Calculated properties

r2SCAN+SOC gives YbNi2Si2 (I4/mmm) a DOS near EF (about ±0.2 eV) of 2.337 states/eV per atom.
r2SCAN predicts that RbRhS2 (R-3m) has an E_f of -0.91 eV atom⁻¹.